Computed values

BiO14P5 (#62) by r2SCAN => electron mass parallel to the c-axis 1.4 m_e, electron effective mass along [010] 6.2 m_e, me* along a 7.8 m_e
C15H12ClNO2 (#5) by r²SCAN+rVV10 => electron effective mass along [010] 1.6 m_e, conduction-band effective mass 6° off the bc-plane normal 16 m_e, conduction-band effective mass at 6° from the c axis 26 m_e